Calculated properties

crystal, symmetry, functional, result
rubidium manganese oxide (Rb₂MnO₃), "Cmcm, #63", hybrid DFT (HSE06), calculated band gap 2.79 eV
barium calcium niobium oxide (BaCaNb₄O₁₂), "P4/mmm, #123", hybrid DFT (HSE06), calculated band gap with spin-orbit coupling 2.75 eV
rubidium protactinium sulfide (Rb₃PaS₈), "I-42m, #121", r2SCAN+rVV10, formation energy -1.20 eV/atom
CsCl-type AgGd, "Pm-3m, #221", DFT (r2SCAN), states at the Fermi level per eV per atom of its element (Gd 5d) 0.77; states at the Fermi level per eV per atom of its element (Gd 4f) 0.043; states at the Fermi level per eV per atom of its element (Ag 4d) 0.056